Within DD-PBE0 on HSE06 geometries, a defect pair of substitutional carbon on the nitrogen site and substitutional magnesium on the aluminum site in wurtzite aluminum nitride (charge 0, spin 1, about Cs symmetry, nucleus: N with 4 Al at 1.89 to 1.90 Å, 2.94 Å from the atom with the most spin) (remark: the ground state is unsure) is found to have an isotropic part of the nitrogen-14 hyperfine tensor of 2.36 MHz, a dipolar hyperfine coupling T of ¹⁴N (A∥ = A$_{iso}$ + 2T) of 1.22 MHz, a ¹⁴N nuclear quadrupole coupling constant of 0.17 MHz and a Voronoi atomic spin population ρ of 0.040 electrons.